Computed values

bare TiN(100) surface, reaction WCl5 → WCl4* + Cl* at a full inhibitor layer of acetylacetone (enol) (bound by Hacac → C5H7O2* + ½ H2; 3.4 per nm²), less one molecule per cell,, at a gas pressure of 10 Pa, in a 1.78 nm² simulation cell
functional: transition-state theory on optB88-vdW//r2SCAN+rVV10
remark: not checked against measurements; from a constrained structure, not a true saddle; its electronic state is in doubt; with estimated vibrations
log10 of the net rate per site in s⁻¹ at 250 °C, ignoring competing reactions: 4.1
log10 of the net rate per site in s⁻¹ at 400 °C, ignoring competing reactions: 4.0
log10 of the net rate per site in s⁻¹ at 550 °C, ignoring competing reactions: 4.0

Si₀.₅Ge₀.₅(100)-(2×1):H (1 H per dimer atom), reaction Si-H* + Ru(tmm)(CO)3 → Si-Ru(CO)3(tmm·H)* (Ru(tmm)(CO)3 = tricarbonyl(trimethylenemethane)ruthenium), at a gas pressure of 10 Pa, in a 1.22 nm² simulation cell
functional: transition-state theory on optB88-vdW//r2SCAN+rVV10
remark: r2SCAN+rVV10 missed its lab check on sticking probabilities; from a constrained structure, not a true saddle; one random arrangement of the alloy; with estimated vibrations
log10 of the net rate per site in s⁻¹ at 150 °C, ignoring competing reactions: -16.0
log10 of the net rate per site in s⁻¹ at 250 °C, ignoring competing reactions: -13.1
log10 of the net rate per site in s⁻¹ at 350 °C, ignoring competing reactions: -11.0
log10 of the net rate per site in s⁻¹ at 450 °C, ignoring competing reactions: -9.6